First-principles data

Calculations on CsTl₃Cl₄ (cesium thallium chloride) in Cmmm, orthorhombic with r²SCAN+rVV10 yield a mean Bader charge on cesium atoms of 0.84 e, a mean Bader charge on thallium atoms of 0.73 e and a mean Bader charge on chlorine atoms of -0.76 e.
With r²SCAN+rVV10, we obtain for AsBa₆Bi₂S in P2₁/c, monoclinic a V/N of 43 Å³ per atom.
Calculations on Mg₂Au₈In intermetallic in Immm, orthorhombic with DFT-r2SCAN yield a bare conduction-electron plasma energy E_p of 6.24 eV, a minimum Drude plasma frequency over polarization directions of 4.87 eV, a quasi-static Q_LSPR (−ε_1/ε_2) at 633 nm of 1.4, an α_s (opaque sample) of 22 %, a T_vis of a 10 nm film of 30 % and a width of the photon-energy range with hyperbolic dispersion of 0.00 eV.
Calculations on Zr4CoNiAs2 in Pm with DFT-r2SCAN yield a mean Bader charge on zirconium atoms of 1.47 e, a mean Bader charge on cobalt atoms of -1.40 e, a mean Bader charge on nickel atoms of -1.39 e and a mean Bader charge on arsenic atoms of -1.55 e.